Computed values

the breakdown of surface-bound AlH(CH3)2 to adsorbed AlH(CH3) and CH3 fragments on Al-terminated θ-CuAl2(001) precovered with 6.8 × 10¹⁴ I atoms/cm² (1.46 nm² cell) was studied in rev-vdW-DF2 (remark: the surface itself rearranges), where its Al-C bond length in the transition state (breaking bond) equals 2.79 Å, its ν‡ (magnitude of the imaginary frequency, fixed slab) equals 81 cm-1 and its ZPE(TS) − ZPE(reactant state) equals -0.01 eV.